- trigonal Hf$_2$N$_2$S(0001) with a trigonal HfS$_2$(0001) overlayer: r2SCAN+rVV10 W$_{sep}$ 0.557 J/m^2, shortest interatomic distance across the interface 2.97 Å, interfacial dipole -0.456 eV
- cubic La$_2$Zr$_2$O$_7$(110) with a cubic LiBr(110) overlayer: r2SCAN+rVV10 W$_{sep}$ 0.630 J/m^2, shortest interatomic distance across the interface 1.82 Å, interfacial dipole 0.607 eV